Compound & Case & Functional & Remark & Result \\
\hline
lone cesium adatom on suspended monolayer graphene with a carbon monovacancy & at the site where it adsorbs & r2SCAN+rVV10 & this method missed its lab check & distance from the sheet's mid-plane 2.78 Å \\
single In atom on freestanding 1H-phase WSe$_{2}$ monolayer with two Se vacancies on opposite faces at nearest sites & at the transition state for crossing the sheet & r2SCAN+rVV10 & the saddle is unconfirmed & distance from the sheet's mid-plane 1.69 Å; Bader charge of In 0.34 e; Hirshfeld moment of In 0.01 μB; net spin moment 1 μB; shortest In-W distance 2.68 Å; deformation energy of the sheet 4.04 eV \\
one Ag atom on free-standing graphene with a six-atom hole (one ring) whose 6 rim atoms are replaced by N & where it lands & r2SCAN+rVV10 & this method missed its lab check & distance from the sheet's mid-plane 0.00 Å \\
isolated Sb atom on a suspended pristine 1T-SnS$_{2}$ monolayer & at the site where it adsorbs & r2SCAN+rVV10 & this method missed its lab check & distance from the sheet's mid-plane 3.17 Å \\
isolated Re atom on suspended single-layer h-BN with a V_B defect whose 3 nearest-neighbour atoms are replaced by O & at the transition state for crossing the sheet & r2SCAN+rVV10 & the top is a crossing of two electronic states & distance from the sheet's mid-plane 1.11 Å; Bader charge of Re 0.69 e; Hirshfeld moment of Re 2.47 μB; net spin moment 3 μB; shortest Re-O distance 2.02 Å; shortest Re-B distance 2.11 Å \\
one Ga atom on free-standing monolayer h-BN with a single B vacancy whose 3 rim atoms are replaced by O & at the transition state for passing through & r2SCAN+rVV10 & - & distance from the sheet's mid-plane 0.12 Å; Bader charge of Ga 0.98 e; Hirshfeld moment of Ga 0.37 μB; net spin moment 1 μB; shortest Ga-O distance 1.92 Å; shortest Ga-B distance 1.94 Å \\
single In atom on freestanding 1H-phase TaS$_{2}$ monolayer with two S vacancies on opposite faces at nearest sites & at the transition state for crossing the sheet & rev-vdW-DF2 & - & distance from the sheet's mid-plane 0.02 Å; Bader charge of In 0.01 e; Hirshfeld moment of In 0.00 μB; net spin moment 0 μB; shortest In-Ta distance 2.66 Å; deformation energy of the sheet 2.57 eV \\
one Mo atom on free-standing monolayer 1T-HfS2 with two S vacancies, one in each face and as close as they can be & at the transition state for passing through & r2SCAN+rVV10 & - & distance from the sheet's mid-plane 1.08 Å; Bader charge of Mo -0.28 e; shortest Mo-Hf distance 2.49 Å; shortest Mo-S distance 2.52 Å; deformation energy of the sheet 1.29 eV \\
lone aluminum adatom on suspended monolayer graphene with a single C vacancy whose 3 bordering atoms are all nitrogen substitutionals & at the site where it adsorbs & r2SCAN+rVV10 & this method missed its lab check & distance from the sheet's mid-plane 1.15 Å \\
isolated Ni atom on suspended single-layer h-BN containing a hexavacancy (one hexagonal ring removed) & at the site where it adsorbs & r2SCAN+rVV10 & this method missed its lab check & distance from the sheet's mid-plane 0.01 Å \\
single Cs adatom on a free-standing pristine 1H-NbS$_{2}$ monolayer & at the transition state for crossing the sheet & rev-vdW-DF2 & - & distance from the sheet's mid-plane 0.00 Å; Bader charge of Cs 0.45 e; Hirshfeld moment of Cs 0.00 μB; net spin moment 0 μB; shortest Cs-Nb distance 2.50 Å; shortest Cs-S distance 2.80 Å \\
one Zn atom on free-standing pristine monolayer 1H-MoS2 & where it lands & r2SCAN+rVV10 & this method missed its lab check & distance from the sheet's mid-plane 4.21 Å \\
single Mo atom on free-standing graphene with a six-atom vacancy (one ring removed) whose 6 edge atoms are each terminated by one F & at the site where it adsorbs & r2SCAN+rVV10 & this method missed its lab check & distance from the sheet's mid-plane 2.00 Å \\
one Nb atom on free-standing pristine monolayer 1H-MoS2 & at the transition state for passing through & r2SCAN+rVV10 & - & distance from the sheet's mid-plane 0.69 Å; Bader charge of Nb 1.42 e; Hirshfeld moment of Nb 0.10 μB; net spin moment 1 μB; shortest Nb-S distance 2.31 Å; shortest Nb-Mo distance 2.51 Å \\
lone Al atom on a substrate-free pristine GaSe single layer & at the site where it adsorbs & r2SCAN+rVV10 & this method missed its lab check & distance from the sheet's mid-plane 4.32 Å \\
one Pt atom on free-standing monolayer 1T-ZrS2 with two S vacancies, one in each face and as close as they can be & at the transition state for passing through & r2SCAN+rVV10 & - & distance from the sheet's mid-plane 0.20 Å; Bader charge of Pt -0.99 e; shortest Pt-Zr distance 2.51 Å; deformation energy of the sheet 0.56 eV \\